formula	functional	smallest bond length between P of the adsorbate and Rh of the surface [Å]	intra-adsorbate P–H bond length [Å]
PH3 on Rh(111)	rev-vdW-DF2	2.22	1.42